Calculated properties

HfSiC2 (space group P3m1) by MACE-MPA-0 (machine-learned potential) (remark: without LO-TO splitting) → maximum zone-center phonon frequency (no LO-TO splitting) 771 1/cm